Simulation summary

SevenNet-0 (machine-learned potential) gives KIrS2 in P-3m1 an elastic constant C44 of 20.80 GPa, a Poisson's ratio (Hill average) of 0.309, a longitudinal speed of sound in a polycrystal of 3.996 km/s, a transverse speed of sound in a polycrystal of 2.101 km/s and an elastic Debye temperature of 252.7 K.
r²SCAN gives Ag2In2GaSn3 in C222 ((100) in-plane biaxial strain of +2%) (remark: doubtful) a density of states within about 0.2 eV of the Fermi level of 0.324 states/eV per atom.
HSE06 predicts that Cu4AlInS6 in Cm (-1% axial strain in the [001] direction) has a volume of 19.2 Å³ per atom.
MACE-MPA-0 (machine-learned potential) predicts that CsMnVF6 in P312 has a bulk modulus of 17 GPa.
MACE-MPA-0 (machine-learned potential) predicts that Mn3Zn11 in Immm ((001) in-plane biaxial strain of -1%) has an energy relative to the unstrained cell of 1.401 meV/atom and a mean in-plane stress, positive in tension of -1.531 GPa.
HSE06 gives YNbSe4 in C2/c ((100) in-plane biaxial strain of +2.25%) a calculated smallest direct gap of 0.935 eV.
mBJ predicts that Mg6SSeTe4 in P3m1 has a mean electron effective mass of 0.34 electron masses.
r²SCAN gives Sn3Ge3Si2 in R3m a volume of 26.5 Å³ per atom.